DFT results

PBEsol predicts that ordered In₀.₅Al₀.₅N (R-3m, no. 166) has a volume of 10.4 Å³/atom. r²SCAN predicts that MgHgO2 (R-3m) has a volume of 13.4 Å³/atom. r²SCAN predicts that Al₂RbKS₄ (Pm, no. 6) has a volume of 30.6 Å³/atom. PBEsol predicts that HgMg₂N₂ (I4/mmm, no. 139) has a volume of 12.8 Å³/atom. Tersoff (force field) predicts that zinc-blende Si₀.₅Ge₀.₅ (F-43m, no. 216) (pressure: 6 GPa) has a volume of 20.0 Å³/atom. r2SCAN+D3(BJ) gives Ga₂Hg₂Se₃Te (R3m, no. 160) a volume of 29.3 Å³/atom. HSE03 predicts that VNbO₅ (Ama2, no. 40) has a volume of 20.1 Å³/atom. PBEsol gives Hf3NbCN3 (P4/mmm) a volume of 11.3 Å³/atom. r²SCAN predicts that Cu₂Pd (C2/m, no. 12) has a volume of 12.7 Å³/atom. BEEF-vdW gives MgCd2PbSSe3 (Pm) a volume of 30.6 Å³/atom. PBEsol gives GaLaF₆ (R-3, no. 148) (remark: doubtful) a volume of 18.0 Å³/atom. r²SCAN predicts that Al₂PdNiTa₂ (C2/m, no. 12) has a volume of 14.6 Å³/atom. MACE-MPA-0 (machine-learned potential) predicts that Li3AgCl4 (I-42m) has a volume of 23.0 Å³/atom. r²SCAN predicts that NbTl₂FrSe₃S (Cm, no. 8) has a volume of 34.6 Å³/atom. r²SCAN gives Au₂LiCsF₈ (Imm2, no. 44) a volume of 17.7 Å³/atom. r²SCAN gives Al₂In₂PSb₂As (Pmm2, no. 25) a volume of 28.0 Å³/atom.